Computed values

Compound & Space group & Theory & CIE L* & CIELAB a* & b* (CIELAB color) & CIE 1976 a,b chroma \\
\hline
rhombohedral La3Rh7Pt2 & R-3m, #166 & DFT (r2SCAN) & 82 & 2 & 3 & 4 \\